Calculations on the reaction O-Ta(NtBu)(NEt2)2* + H2O → O-Ta(NtBu)(NEt2)(OH)* + HNEt2 (co-reactant's ligand exchange; following O-H* + Ta(NtBu)(NEt2)3 → O-Ta(NtBu)(NEt2)2* + HNEt2; the grafted Ta is bonded to one O and two OH of the surface) on hydroxylated α-Al2O3(0001), with 15.3 bridging OH per nm² (1.37 nm² cell) with r²SCAN+rVV10 yield a vacuum-referenced highest occupied level of the unreacted slab of -4.63 eV, a lowest unoccupied eigenvalue of the slab prior to the step (E_vac = 0) of -0.91 eV and an outward dipole moment of the cell at the transition state relative to the unreacted surface of 0.43 e Å.